First-principles data

1. BaAl2HfO6 (space group P4/mmm): DFT (PBEsol) lattice parameter a 3.731 Å, lattice parameter c 7.433 Å, theoretical density 7.475 g/cm^3, ⟨dNN⟩ 1.991 Å
2. CaSn2ZnS4 (space group P4mm): rev-vdW-DF2 electronic density of states near the Fermi level (within about 0.2 eV) 0.173 states/eV per atom
3. ordered HgS₀.₅Te₀.₅ (space group P3m1, trigonal): Stillinger-Weber (force field) (remark: without LO-TO splitting) highest-frequency Γ mode without LO–TO splitting 329 cm^-1
4. intermetallic Co₃Fe (space group C2/m, monoclinic), -2.4% equibiaxial strain in (001): SevenNet-0 (machine-learned potential) average volume per atom 11 Å³/atom
5. platinum ditelluride, nanosheet: AM05 E_vac − E_VBM 4.7 eV
6. ordered Nb₀.₅Ta₀.₅ (space group Pm-3m, cubic): DFT (PBEsol) electronic density of states near the Fermi level (within about 0.2 eV) 1.408 states/eV per atom, mean Fermi speed 5.694 10⁵ m/s, modulus of rigidity (Hill average) 55.82 GPa, aggregate Young's modulus Y (VRH) 152.9 GPa, C11 280.2 GPa, C12 154.3 GPa
7. ordered Hf₀.₅Zr₀.₅O₂ (space group I4₁/a, tetragonal): HSE06@PBE computed direct band gap 6.297 eV
8. lanthanum lead tin sulfide (La₂PbSnS₆) (space group P2₁/c, monoclinic), uniaxially strained by -1.2% along [100]: DFT (PBEsol) electronic density of states near the Fermi level (within about 0.4 eV) 0.215 states/eV per atom, elastic strain energy 0.536 meV per atom, uniaxial stress (tension positive) -0.546 GPa